DFT results

formula  space group  case  functional  remark  result
added Ag atom in a-SiN:H (H content 20 at.%)  -  charge state q = 0, lowest-energy site per supercell, averaged over supercells  DD-PBE0 on r2SCAN geometries  not checked against measurements; the glass is a bond-switching model; the glass settled further in some cells  solution energy (against a free Ag atom) -0.15 eV
molybdenum carbide (MoC)  P-6m2  Os on the Mo site  RPBE on r2SCAN geometries  not checked against measurements  solution energy (against bulk Os and bulk Mo) 0.81 eV
an extra Be atom in amorphous Ni60Nb40  -  relaxed from the largest voids, mean over sites  PBEsol on r2SCAN geometries  not checked against measurements; a learned potential made the glass  solution energy (against bulk Be) -0.33 eV
Ta2AlC  P63/mmc  interstitial Cd  optB86b-vdW on r2SCAN geometries  not checked against measurements; it pushes an atom of Al off its site  solution energy (against bulk Cd) 3.02 eV